1. La$_{4}$Cu$_{3}$Ge [#25], (001)-plane biaxial strain: +2.4%, cell clamped out of plane: HISS calculated E$_{g}$ 0.00 eV
2. chalcopyrite AgGaTe$_{2}$, uniaxial [110] strain of -2.25%: MACE-MPA-0 (machine-learned potential) (remark: without LO-TO splitting) highest Γ-point phonon frequency 185 1/cm
3. K$_{2}$CoF$_{2}$Br$_{2}$ [#12]: TPSSh highest spin moment of any atom 2.664 Bohr magnetons
4. Ir$_{8}$PdPt [#83]: r²SCAN volume per atom 14.4 A^3/atom
5. CaMgPd$_{2}$O$_{6}$ [#38]: GGA-PBEsol lowest optical-branch frequency at the BZ center (negative for an imaginary mode) 119.7 1/cm
6. Mg3CdSSeTe2 [Cm], under 3 GPa pressure: GGA-PBEsol (remark: without LO-TO splitting) highest Γ-point phonon frequency 347 1/cm
7. FrCsBr2Cl2 [P-1]: r²SCAN E$_{f}$ -1.58 eV per atom
8. HgZnCdSe$_{3}$ [#9], uniaxial [010] strain of +1%: r²SCAN lowest optical-branch frequency at the BZ center (negative for an imaginary mode) 26.43 1/cm